* RbNp₂F₁₁ in Ibam, No. 72: r2SCAN meta-GGA E_f -3.56 eV/atom
* RbPaO3 in Pm-3m: r2SCAN meta-GGA E_f -3.36 eV/atom
* ErHg₃ in P6₃/mmc, No. 194: r2SCAN meta-GGA E_f -0.40 eV/atom
* trigonal Na₄Ti₅O₁₂: r2SCAN meta-GGA E_f -2.98 eV/atom
* Ca₂ScPt₂ in C2/c, No. 15: r2SCAN meta-GGA E_f -0.96 eV/atom
* NH₄MoO₃(IO₃) in Pna2₁, No. 33: r2SCAN+U E_f -0.98 eV/atom
* Ce2Ir5B2 in R-3m: r2SCAN meta-GGA E_f -0.81 eV/atom
* C₁₄H₈O₂N₂Br₂ in P-1, No. 2: r2SCAN+rVV10 E_f -0.13 eV/atom
* C₁₇H₁₂BrFN₂O₂ in P-1, No. 2: r2SCAN+rVV10 E_f -0.18 eV/atom
* Cs2SnOS2 in C2/m: r2SCAN+rVV10 E_f -1.38 eV/atom
* Ti₄W₂Ge₃C₃ in C2/c, No. 15: r2SCAN meta-GGA E_f -0.61 eV/atom
* (O2)PtF6 in R-3: r2SCAN+rVV10 E_f -1.03 eV/atom
* Ba₃Au₃Zn₂ in Cmcm, No. 63: r2SCAN meta-GGA E_f -0.61 eV/atom
* YbCoB₅O₁₀ in P2₁/c, No. 14: r2SCAN+U E_f -2.69 eV/atom
* TlPu₂Cl₆ in P-31m, No. 162: r2SCAN+rVV10 E_f -2.14 eV/atom
* Hf₂Rh₂Au in P4/mbm, No. 127: r2SCAN meta-GGA E_f -0.78 eV/atom
* Ba₂NiAuAs₂ in P-6m2, No. 187: r2SCAN+rVV10 E_f -0.91 eV/atom
* CsMnZrF7 in Cmcm: r2SCAN+U E_f -3.59 eV/atom
* CoPdSb4 in P2/m: r2SCAN meta-GGA E_f -0.23 eV/atom
* Y₆AlTe₂ in P-62m, No. 189: r2SCAN+rVV10 E_f -0.81 eV/atom
* LaScMgPt₂ in I-4m2, No. 119: r2SCAN meta-GGA E_f -1.05 eV/atom
* C₁₂H₁₈Br₂N₂O₂ in P-1, No. 2: r2SCAN+rVV10 E_f -0.26 eV/atom
* MgPtAgZn in F-43m: r2SCAN meta-GGA E_f -0.47 eV/atom
* Sc₄MgIr₃ in R-3m, No. 166: r2SCAN meta-GGA E_f -0.91 eV/atom